DFT results

- Mg4CuGaO6 (P2/m): DFT (PBEsol) (remark: doubtful) mh* (harmonic average over directions) 2.778 m_e